First-principles data

PBEsol on r²SCAN geometries run on B on Ti's site in amorphous Ti35Al15N50, mean over sites (remark: not checked against measurements; a learned potential made the glass) finished: substitution energy with bulk B and bulk Ti as reference states = 2.57 eV
rev-vdW-DF2 run on Sn in place of one Ru atom in the top plane of the Ru(10-11) surface (remark: this method missed its lab check on pure metals) finished: impurity formation energy E_form for Sn in place of Ru, relative to the elemental solids α-Sn and Ru = -1.92 eV, seg. energy (ref. like site at depth 4.4 Å, negative favors this site) = -2.70 eV